SevenNet-0 (machine-learned potential) run on NbNi4Pt (F-43m) finished: B0 = 216 GPa
EAM (force field) run on Ni5Ta (Cmmm) finished: B0 = 204 GPa
MACE-MPA-0 (machine-learned potential) run on Al4IrNi2Ru (R-3m) finished: B0 = 198 GPa
EAM (force field) run on AuCu3 (Pmmm) finished: B0 = 198 GPa [observed: AuCu3 (phase not stated): bulk modulus 151.8 GPa (300 K, cubic, from single-crystal elastic constants)]
PET-OMat-S+D3(BJ) (machine-learned potential) run on BiSSbSeTe (Pm) finished: B0 = 33 GPa
PET-OMAD-S (machine-learned potential) run on Ge2La2Pd (C2/m) finished: B0 = 74 GPa
SevenNet-l3i5 (machine-learned potential) run on Cs2O3Se (P-3m1) finished: B0 = 21 GPa
PBEsol run on I4MgRb2 (I4/mmm) finished: B0 = 14 GPa
PET-OMat-S (machine-learned potential) run on La2Cu5PdAl (Cm) finished: B0 = 81 GPa
PET-OMat-S (machine-learned potential) run on Rb4PtAs2 (R-3m) finished: B0 = 14 GPa
MACE-MPA-0 (machine-learned potential) run on HfMnRu2Sc2 (I4/mmm) finished: B0 = 97 GPa
EAM (force field) run on TiCoAl2 (R3m) (remark: doubtful: it relaxed to a cell whose proportions differ from the given one's by over 8%) finished: B0 = 91 GPa
PBEsol run on La4RuCu2Au (Pmm2) finished: B0 = 64 GPa
PET-MAD-S 1.6 (machine-learned potential) run on CsF6LaSn (P321) finished: B0 = 48 GPa
HSE06 run on BaSr3Cu2As2O2 (Pm) finished: B0 = 57 GPa
PBEsol run on BrCl5Cs2Ge (I4mm) finished: B0 = 11 GPa
PBEsol run on AlAs5Ga3In3P2 (Cm) finished: B0 = 66 GPa
PET-OMat-S (machine-learned potential) run on Co2FeNi2Pt5 (P2/m) finished: B0 = 179 GPa
PET-OMat-S (machine-learned potential) run on Co4Ir2TaV3 (Amm2) finished: B0 = 232 GPa
PET-OMat-S (machine-learned potential) run on Hf2Ta3 (C2/m) finished: B0 = 135 GPa
LDA run on CSc3Si (Pm-3m) finished: B0 = 121 GPa
SevenNet-0 (machine-learned potential) run on In2O5Sr2 (C2/m) finished: B0 = 109 GPa
SevenNet-0 (machine-learned potential) run on Ti8Al3Ga3 (C2/m) finished: B0 = 117 GPa
EAM (force field) run on CuTa5W4 (P4/mmm) finished: B0 = 206 GPa